DFT results

| formula | space group | case | functional | result | measured |
|---|---|---|---|---|---|
| AlGaNP | P3m1 | (11-20)-oriented surface, film 8.7 angstroms in thickness | PET-OMat-S (machine-learned potential) | γ_surf 0.37 J m-2 | - |
| ordered MgTe0.25Se0.75 | R3m | - | SCAN | calculated lowest direct bandgap 2.072 eV | - |
| wurtzite GaAs | P6_3mc | (10-10)-oriented surface, film 13.9 angstroms in thickness | PBE0@PBE | electron affinity (EA) 3.45 eV | GaAs (cubic, F-43m): electron affinity = 4.07 eV |
| TiO2 | Pnma | (010)-oriented surface, film 7.5 angstroms in thickness | PBEsol | electron affinity (EA) 4.42 eV | TiO2 (rutile, P42/mnm): electron affinity = 4 eV (single crystal, derived from Au barrier height, assuming effective mass 9 m0, Au Schottky barrier) |